alpha-quartz SiO2 (P3221) by HSEsol -> theoretical band-gap energy 7.57 eV; vs observed: band gap = 9.0 eV (quartz, approximate)